First-principles data

Compound; Symmetry; System; Method; Remark; Result
Si(100)-(2×1) passivated with one H per dimer atom (two per dimer); -; "etch step H2O2(g) → H2O (near the surface, with no covalent bond to it) + O (on its neighbour Si and a further Si), with the surface's Si-Si parted (the first reaction of H2O2 near the Si-Si back bond of (*Ge)(*Si)(*SiH)SiH; Ge in place of one of the site's Si neighbours), 1.18 nm² cell"; rev-vdW-DF2//r²SCAN+rVV10; not checked against measurements; "pre-reaction adsorption energy, negative for a bound state -0.26 eV; energy change from the separated reactants to the product -4.64 eV"
reaction Pt(MeCp)(CH3)3* → Pt(CH3)3* + (MeCp)* on Si-terminated PtSi(011) (axes b < a < c); -; -; rev-vdW-DF2; "this method missed its lab check; further bonds break past the saddle"; "activation energy from the adsorbed reactant 0.78 eV; E_TS − E(gas-phase reactant) -0.24 eV"
an isolated pair of neutral Y and Hf atoms; -; lowest electronic state found, spin-unrestricted; scalar-relativistic r²SCAN; -; "net unpaired electron count at an internuclear distance of 1.4 Å 3; net unpaired electron count at an internuclear distance of 1.5 Å 3; net unpaired electron count at an internuclear distance of 1.6 Å 3; net unpaired electron count at an internuclear distance of 1.8 Å 1; net unpaired electron count at an internuclear distance of 2 Å 1; net unpaired electron count at an internuclear distance of 2.2 Å 1"
gas-phase reaction [AlH2F]2 → 2 AlH2F; -; -; a collision-limit estimate on ωB97M(2)//PBE0-D3(BJ); not checked against measurements; "upper bound on log10(k∞/s⁻¹) at 200 °C -0.9; upper bound on log10(k∞/s⁻¹) at 300 °C 2.4; upper bound on log10(k∞/s⁻¹) at 400 °C 4.7"
gas-phase dissociative ionization e⁻ + Zn(OH)(Me-amd) → Zn(OH)⁺ + Me-amd + 2 e⁻; -; Me-amd: N,N'-dimethylacetamidinato; PBE0-D3(BJ)//ωB97X-D3(BJ); not checked against measurements; thermodynamic threshold energy at 0 K 12.22 eV
monoclinic-phase HfO₂(001) capacitor with Ti₃AlC(001) electrodes; -; "Ti atom (bonded to 2 O at 2.11 to 2.48 Å and 3 Al at 2.75 to 3.00 Å; bonded to the added O; in the electrode's outer plane) at O on C's site (2.1 Å into the electrode from the electrode's outer plane) in a stack"; r²SCAN ΔSCF; "atoms' shifts narrowly missed their lab check; one small model of the interface; the stack's own moments are left out"; change in the same atom's Ti 2p binding energy on introducing the defect -0.18 eV
β-Si₃N₄; -; carbon-boron pair (C_N–B_Si), charge +1, spin 1/2, on the N site with 3 Si at a mean 1.73 Å, about C1 symmetry, nucleus: C with 1 N at 1.54 Å and 2 Si at 1.88 Å, part of the defect and with the most spin; HSE06; -; "¹³C Fermi contact term a 139 MHz; ¹³C anisotropic hyperfine parameter b (A∥ = a + 2b) 71.2 MHz; spin-up minus spin-down electron count in the atom's Voronoi cell 0.746 electrons; s-projected spin magnetization within the atom's PAW sphere 0.033 electrons; PAW-sphere p spin population of the atom 0.392 electrons"
amorphous Ga-Zn oxide (Ga:Zn = 5:1); -; "O atom (neighbours Ga at 1.84 Å (which has 5 O), Zn at 1.89 Å (4 O), Zn at 1.90 Å (3 O); 2.58 Å from the defect) at an O vacancy holding two H (charge +1; as two H on metals; the missing O was bonded to 2 Ga and 2 Zn; nearest metals Ga at 2.0 Å, Zn at 2.0 Å, Zn at 2.3 Å, Ga at 2.4 Å and Ga at 3.3 Å)"; r²SCAN; "a learned potential made the glass; this form is never the stable one in HSE06"; "s-projected atomic spin population (PAW sphere) 0.003 electrons; atomic p spin population (PAW sphere) 0.080 electrons"
C40 TaSi₂; -; r2SCAN structure; r²SCAN + Boltzmann transport with a constant mean free path; not checked against measurements; "orbital magnetoresistance with the field perpendicular to the current (three-axis average, field × mean free path = 100 T nm) 0.64 %; orbital magnetoresistance with the field perpendicular to the current (three-axis average, field × mean free path = 1000 T nm) 26 %; longitudinal orbital MR ratio [ρ(B) − ρ(0)]/ρ(0) at Bℓ = 100 T nm, three-axis mean 0.47 %; longitudinal orbital MR ratio [ρ(B) − ρ(0)]/ρ(0) at Bℓ = 1000 T nm, three-axis mean 18 %"
the reaction Al(CH3)Br2* → AlBr2* + CH3* on Al-terminated Al3Ti(110); -; -; harmonic transition-state theory on rev-vdW-DF2; this method missed its lab check on barriers; "base-10 logarithm of the forward reaction rate constant in s⁻¹ at 200 °C 8.7; base-10 logarithm of the forward reaction rate constant in s⁻¹ at 300 °C 9.3; base-10 logarithm of the forward reaction rate constant in s⁻¹ at 400 °C 9.7; 300 °C reverse rate constant per site at unit coverages, log10(k/s⁻¹) 11.4; log10 γ at 300 °C, γ = reaction probability per gas-surface collision 0.0"
monoclinic HfO₂; -; cobalt atom occupying a hafnium lattice site (Co_Hf), charge 0, spin 5/2, about C1 symmetry, nucleus: O with 1 Co at 2.13 Å and 2 Hf at 2.22 to 2.25 Å, 2.13 Å from the atom with the most spin; r²SCAN on HSE06 geometries; a lower, rearranged state exists; "oxygen-17 quadrupole coupling constant (QCC) -11.3 MHz; spin-up minus spin-down electron count in the atom's Voronoi cell 0.799 electrons"
h-BN; P63/mmc; Au on B's site; HSE06; -; "d_min(Au–N), q = +1 1.94 angstrom; off-centre displacement of the Au atom at charge +1 1.29 angstrom; d_min(Au–N), q = 0 2.04 angstrom; off-centre displacement of the Au atom at charge 0 1.27 angstrom; d_min(Au–N), q = -1 2.12 angstrom; off-centre displacement of the Au atom at charge -1 1.27 angstrom"
Pd2Si; P-62m; jump of one host Si atom into a neighboring Si vacancy, 3.5 Å jump with fractional vector 0, 0, 1, from the 1b Si site to an equivalent one; LAK + a wind-force scattering model; "the same calculation in r2SCAN missed its lab check; the crystal distorts easily, so it may depend on the cell; may depend on the cell's size; another atom leaves its site on the way; its sign is often wrong in transition metals"; wind effective valence times resistivity, K, with the current parallel to the atomic jump (negative sign for a wind force along the electron flow) 55 uOhm cm
clean Ru(0001); -; "HfCl4 adsorbed on a full inhibitor layer of diethyl disulfide (bound by Et2S2 → 2 C2H5S*; 2.5 per nm²), less one molecule per cell,, 1.57 nm² cell"; r²SCAN+rVV10; -; "d(Cl_ads–Ru_surf), shortest 2.51 angstrom; d(Hf_ads–Ru_surf), shortest 2.54 angstrom; vertical distance of the precursor's Hf above the undisturbed layer's highest heavy atom -1.7 angstrom; total Bader charge of the adsorbed molecule -0.53 e"
clean (111) surface of copper in comparison with amorphous Ta₂O₅ bearing 4.7 OH per square nanometer; -; initial uptake of (cyclopentadienyl)trimethoxohafnium with no inhibitor, precursor at 10 Pa; transition-state theory on optB88-vdW//r²SCAN+rVV10 (no better than guessing on published processes); "r2SCAN+rVV10 missed its lab check on sticking probabilities; first steps on ideal surfaces, not a film's selectivity; one patch of a glass that a learned potential made; the limits are for a further step that takes 1 s or no time; the slab has a lower form; this approach missed its lab check on selectivity"; "lower limit of log10 of the uptake-rate ratio Cu(111)/Ta₂O₅ at 150 °C -6.0; lower limit of log10 of the uptake-rate ratio Cu(111)/Ta₂O₅ at 250 °C -8.6; lower limit of log10 of the uptake-rate ratio Cu(111)/Ta₂O₅ at 350 °C -10.5; upper estimate of log10 of the uptake rate on Cu(111) relative to Ta₂O₅ at 150 °C -4.4; upper estimate of log10 of the uptake rate on Cu(111) relative to Ta₂O₅ at 250 °C -5.1; upper estimate of log10 of the uptake rate on Cu(111) relative to Ta₂O₅ at 350 °C -5.5"
NH₃ on the OH/H-terminated Si₀.₅Ge₀.₅(100) surface (OH on each dimer's Si, H on its Ge, on alternate sides of the row); -; coverage 0.82 per nm², intact; ωB97M-V//r²SCAN+rVV10; "not checked against measurements; one random arrangement of the alloy"; ΔE_ads (negative means binding) -0.63 eV
TiAl; #123; chemical (antisite) disorder, long-range order parameter 0.49, where 1 is ordered and 0 random; PBEsol; -; "typical nearest-neighbor distance d(Al–Al) 2.78 angstrom; typical d_NN(Al→Ti) 2.77 angstrom; typical nearest-neighbor distance d(Ti–Ti) 2.77 angstrom"
(010)-oriented YF₃ surface; -; reaction Y(hfac)* + 2 F* → Y vacancy + YF2(hfac)(g) at a top Y atom (originally bonded to 8 F), 1.66 nm² cell; RPBE//r²SCAN+rVV10; not checked against measurements; E_des(etch product) 2.06 eV
In₂O₃ in the amorphous state; -; "O atom (bonded to 4 In; 3.83 Å from the defect) at interstitial H (charge -1; as a hydroxyl; nearest metals In at 2.2 Å, In at 2.4 Å, In at 2.5 Å, In at 3.0 Å and In at 3.4 Å)"; r²SCAN; "not checked against measurements; a learned potential made the glass; it may ionize in a larger cell; metals trap two of the electrons, and in HSE06 such forms are almost never as stable as charge +1; without the cell's charged background, about 0.2 eV higher per unit of positive charge; with the core hole its sign may differ"; "initial-state O 1s core-level binding energy shift relative to the O average in the defect-free film -0.05 eV; initial-state chemical shift of the O 1s XPS binding energy from the same atom's defect-free value -0.12 eV"
corundum (Al₂O₃); -; nitrogen atom occupying an oxygen lattice site (N_O), charge +2, spin 1/2, about C1 symmetry, nucleus: Al with 6 O at 1.84 to 2.04 Å, 2.88 Å from the atom with the most spin; r²SCAN on HSE06 geometries; the isotropic part lacks core polarization; "a_iso(²⁷Al) 14.3 MHz; b(²⁷Al) = (A_∥ − A_iso)/2 2.07 MHz"
Σ11 (332)[1-10] symmetric tilt grain boundary in rock-salt TiN; -; -; PBEsol + Landauer transport; the same calculation in r2SCAN missed its lab check on pure metals' clean boundaries; "area-normalized resistance 1.11 fΩ m²; R̄ 59.2 %; Landauer conductance per unit cross-sectional area 0.5351 ×10¹⁵ S/m²"
otherwise clean (2×1)-Si(001) with a lone Sn atom right below the active site; -; reaction H* + H* → H2(g) (recombinative desorption) at the two atoms of one dimer (Si-H and Si-H), 2.36 nm² cell; r²SCAN+rVV10; this method missed its lab check on barriers; "activation barrier 2.49 eV; ΔE‡_rev (adsorbed products) 0.47 eV"
gas-phase reaction Mn(iPr-amd)2 + NH3 → Mn(NH2)(iPr-amd) + HiPr-amd; -; iPr-amd: N,N'-diisopropylacetamidinato; transition-state theory on ωB97M-V//PBE0-D3(BJ); "not checked against measurements; the saddle lies below the separated products; the reactants first form a complex; the barrier from the reactants' complex may be much higher"; "base-10 logarithm of the per-molecule reaction rate in s⁻¹ at 200 °C and p(co-reactant) = 100 Pa -0.6; base-10 logarithm of the per-molecule reaction rate in s⁻¹ at 300 °C and p(co-reactant) = 100 Pa 1.3; base-10 logarithm of the per-molecule reaction rate in s⁻¹ at 400 °C and p(co-reactant) = 100 Pa 2.1"
aqueous conversion of [Sn(C2H4NO2)(H2O)2]⁺ (distorted seesaw, singlet, ligand bound by 1 amine N and 1 carboxyl O) to [Sn(C2H5NO2)(OH)(H2O)2]⁺ (seesaw, singlet, ligand bound by 1 carboxyl O, protonated at amine N); -; "balanced by liquid water; ligand, in any protonation state: glycinate"; PBE0-D3(BJ)/SMD//B3LYP-D4 with no outer waters; not checked against measurements; standard ΔG at 25 °C 12.2 kJ mol⁻¹
Ru-substituted (Al site) asymmetric 52.2° Σ75 (3 4̄ 0)/(2 1̄1 10) boundary in RuAl (CsCl type); -; lowest arrangement found, 5.99 antisite atoms per nm²; r²SCAN + Landauer transport; "this method missed its lab check on pure metals' clean boundaries; includes any change in the boundary's own structure; without spin, though a magnetic state lies lower"; RA_doped − RA_clean 0.37 fΩ m²
gas-phase dissociative electron attachment e⁻ + NbMe4 → NbMe3 + CH3⁻; -; -; r²SCAN-D4//ωB97X-D3(BJ); not checked against measurements; thermodynamic threshold energy at 0 K 2.86 eV
Cl impurity at the bcc Mo Σ9 (221)[11̄0] symmetric tilt GB; -; 1.12 solute atoms per nm²; PBEsol; the same calculation in r2SCAN missed its lab check; ΔE_seg of the lowest-energy segregation site vs. the most stable bulk Mo site (negative = favourable) -2.07 eV
a-SiCN:H with 39 at.% H (modeled as Si₃₆N₂₂C₂₈H₅₄); -; reaction Si-N + CH3OH → Si-OCH3 + H-N of one molecule with one Si-N bond, at one 1.72 Å bond picked as typical, with the attacked Si bonded to 2 N and 2 C, and the leaving N to 3 Si at angles of 113° and 121° to the bond; r²SCAN on r²SCAN+rVV10 geometries; "the same calculation in r2SCAN+rVV10 missed its lab check on reaction energies; the glass is a bond-switching model; the attacked bond doesn't fully break"; ΔE_rxn (vs. free molecule + empty glass, negative = favourable) 1.61 eV
GaN:Ge (P63mc, [Ge] = 1.2×10²¹ cm⁻³, 2.78% of Ga sites); -; periodic array of neutral dopants, at the undoped r2SCAN lattice, no spin-orbit coupling; r²SCAN; the same calculation in HSE06 missed its lab check; "rigid-band optical mass m*_opt along c of the undoped crystal at matched electron density 0.429 m_e; optical effective mass for E ⊥ c (pure host, rigid bands, equal electron count) 0.482 m_e"
α-cristobalite SiO₂(101) with a surface fluorine density of 4.9 nm⁻²; -; etch step (*O)3SiF + CH3F(g) → (*O)2SiF2 + *OCH3 (CH3F breaking the Si-O back bond), 1.63 nm² cell; transition-state theory on rev-vdW-DF2//r²SCAN+rVV10; r2SCAN+rVV10 missed its lab check on barriers; "log10 of the forward rate per vacant site (s⁻¹) from the gas at a reactant partial pressure of 1 Torr and 25 °C -36.3; log10 of the forward rate per vacant site (s⁻¹) from the gas at a reactant partial pressure of 1 Torr and 250 °C -19.6; log10 of the forward rate per vacant site (s⁻¹) from the gas at a reactant partial pressure of 1 Torr and 600 °C -10.4; log₁₀ of the surface reaction rate constant k (s⁻¹) from the adsorbed state at 25 °C -30.3; log₁₀ of the surface reaction rate constant k (s⁻¹) from the adsorbed state at 250 °C -12.2"
TS2 for cleavage of the Si–N bond of SiF₃–NHSiH₃ (silicon nitride cluster model) by aqueous H₂SO₄; -; "3 further explicit waters, etchant at 1 mol/L, its parts already together, associative path; at this point: H transfer"; B3LYP-D4/C-PCM; -; "d(Si–N) for the bond to the leaving group 1.772 angstrom; abs(ν_imag) 817 cm⁻¹"
gas-phase reaction Ir(Me-amd)(chd) + NH3 → Ir(NH2)(chd) + HMe-amd; -; Me-amd: N,N'-dimethylacetamidinato, chd: 1,3-cyclohexadiene; ωB97M-V//PBE0-D3(BJ); "not checked against measurements; the saddle lies below the separated products; the reactants first form a complex; the barrier from the reactants' complex may be much higher"; "ΔH‡ (298 K), one step, relative to separated reactants -9.6 kJ mol⁻¹; one-step Gibbs activation energy at 298 K and 1 bar with respect to the free reactants 42 kJ mol⁻¹; one-step Gibbs activation energy at 500 K and 1 bar with respect to the free reactants 76 kJ mol⁻¹; one-step Gibbs activation energy at 700 K and 1 bar with respect to the free reactants 108 kJ mol⁻¹"